First-principles data

Formula	Case	Functional	Remark	Core-level Al 2p3/2 binding energy (from the vacuum level of the adsorbate-free surface, calibrated to one measured line) [eV]
clean α-Al2O3(0001) slab	surface Al atom (bonded to 3 O, and to F of the adsorbate; 0.6 Å above the adsorbate-free surface's top heavy atom) beside intact adsorbed WF6, adsorbed at a surface density of 0.73 × 10¹⁴ per cm²	PBEsol ΔSCF on r2SCAN+rVV10 geometries	its lab check passed, but had no case like this; partly dissociated, with a bond stretched by over 18%; its calibration, in a metal, may not carry over; at best metastable, as a reacted form is lower; a bond of the surface opens	79.28